Simulation summary

Crystal & System & Method & Remark & Result \\
\hline
O vacancy in amorphous SiO2 stack with TiN(001) electrodes and 1.7 extra O per nm² & mixed Si/Ti site (1 Si, 1 Ti), 1.9 Å from the electrode's outermost plane at interface 2, 8.6×10¹³ cm⁻² & GGA-PBEsol & one site in one model; not checked against measurements & formation energy at the electrode's Fermi level (against O2 molecules) 4.83 eV; scavenging energy to move this site's O into the electrode (negative if favourable) (on an inner site of the electrode's N, which is pushed towards the interface or into it) 3.49 eV; scavenging energy to move this site's O into the electrode (negative if favourable) (in a vacancy of N that the electrode already has) 0.39 eV; energy to move this site's O to the nearer interface (negative if favourable) 0.97 eV \\
gaseous IrCp & name: (cyclopentadienyl)iridium & binary-encounter-Bethe (BEB) theory on Hartree-Fock orbitals with an ωB97M-V threshold & not checked against measurements; Hartree-Fock's electronic state may differ from DFT's & total electron-impact ionization cross section at 50 eV 16.9 Å²; total electron-impact ionization cross section at 70 eV 17.6 Å²; total electron-impact ionization cross section at 100 eV 17.0 Å²; total electron-impact ionization cross section at 200 eV 13.5 Å²; total electron-impact ionization cross section at 500 eV 7.91 Å²; total electron-impact ionization cross section at 1000 eV 4.80 Å² \\
CH3CHCH3_ads → CH3CCH3_ads + H_ads on aluminum-terminated Al3Ti(110) & - & optB88-vdW//rev-vdW-DF2 & the same calculation in rev-vdW-DF2 missed its lab check & activation barrier from the adsorbed reactant 1.49 eV \\
amorphous In-Ga-O with In:Ga = 3:1 & O atom (bonded to 3 In; to 4 In without the defect; 3.52 Å from the defect) at interstitial H (charge +1; as a hydroxyl; nearest metals In at 2.7 Å, In at 2.8 Å, In at 2.8 Å, Ga at 3.0 Å and In at 3.2 Å) & LAK on r2SCAN geometries & such values missed their lab check; a learned potential made the glass; includes a lasting rearrangement of the glass & quadrupole coupling C_Q of ¹⁷O 3.81 MHz \\